DFT results

the (100) BN surface in F-43m (18.0 Å slab, with a stepped cut in a cell of 5.11 × 5.11 Å) was studied in r2SCAN (remark: may depend on the slab's thickness; on a k-mesh that may miss the band edges), where its calculated electronic gap of the slab including its surface bands equals 0.27 eV.

The recoil ejection of N from the surface of mixed OH/H2O-terminated GaN(0001), 3:1 OH:H2O over the top Ga atoms (kick along the outward normal to the N atom, which has 4 N-Ga bonds to the surface and lies 2.95 Å below the highest atom, 1.05 nm² cell at 0 K) was studied in r2SCAN (remark: on a coarse k-mesh that may miss the band edges), where its calculated bandgap (E_g) of the slab model before recoil momentum is imparted equals 2.68 eV.